Calculated properties

Task: estimate the DFT (r2SCAN) result for LiAg3I4 in #121.
Answer: minimum optical phonon frequency ω_min at the Γ point (imaginary modes negative) 24.51 1/cm, average electronic part of the relative permittivity 4.141, isotropically averaged refractive index n(λ → ∞) 2.035 and signed birefringence (nε − nω) -0.002

Task: estimate the hybrid DFT (HSE06) result for Zr4Fe2Pd2Bi3Sb in #5 (at the lattice parameters of Zr4Fe2Ni2Bi3Sb).
Answer: minimum optical phonon frequency ω_min at the Γ point (imaginary modes negative) 83.16 1/cm

Q: What does DFT (PBEsol) give for tetragonal perovskite BaPbO3 (under biaxial strain of -2% in the (100) plane)?
A: The minimum optical phonon frequency ω_min at the Γ point (imaginary modes negative) is -99.00 1/cm.

Q: What does HSE06+D3 give for Y2H2ClI3 in P3m1?
A: The minimum optical phonon frequency ω_min at the Γ point (imaginary modes negative) is 11.53 1/cm.

Task: estimate the DFT (r2SCAN) result for Sr2Cu2HfSe5 in #12.
Answer: minimum optical phonon frequency ω_min at the Γ point (imaginary modes negative) 31.44 1/cm

Task: estimate the DFT (PBEsol) result for ScTiRe4 in #216 (at the lattice parameters of ScTiMn4).
Answer: minimum optical phonon frequency ω_min at the Γ point (imaginary modes negative) 98.80 1/cm

Q: What does optB88-vdW give for CoSi2 in #140 (under 3 GPa)?
A: The minimum optical phonon frequency ω_min at the Γ point (imaginary modes negative) is 177.7 1/cm.

Task: estimate the SevenNet-0 (machine-learned potential) result for CaCu2P4 in #139.
Answer: minimum optical phonon frequency ω_min at the Γ point (imaginary modes negative) -33.54 1/cm

Q: What does PBE0 give for cubic MnZrF6 (under biaxial strain of +0.5% in the (001) plane)?
A: The minimum optical phonon frequency ω_min at the Γ point (imaginary modes negative) is 37.91 1/cm.

Q: What does DFT (PBEsol) give for AlB3As4 in #160?
A: The minimum optical phonon frequency ω_min at the Γ point (imaginary modes negative) is 66.97 1/cm.

Task: estimate the HISS result for BaTiAs2 in P63/mmc (+3.6% biaxial strain in the (0001) plane).
Answer: minimum optical phonon frequency ω_min at the Γ point (imaginary modes negative) 65.51 1/cm

Task: estimate the DFT (r2SCAN) result for Y3Zn2Ga in #123.
Answer: minimum optical phonon frequency ω_min at the Γ point (imaginary modes negative) 82.56 1/cm